## the gas-phase ligand exchange Co(acac)2 + Si2H6 → CoH(acac) + CH3C(O)CHC(CH3)OSiH2SiH3, acac: acetylacetonate
ωB97X-D3(BJ) results
new Co–H bond length in the first product: 1.58 Å
Mayer bond order of the new Co-H bond in the first product: 0.98
first product's Hirshfeld charge on cobalt: 0.37 e
r_Si–O (new bond in product 2): 1.70 Å
BO_Mayer(Si–O) of the new bond in product 2: 1.09
Hirshfeld net atomic charge on the silicon atom at the site of reaction in the second product: 0.28 e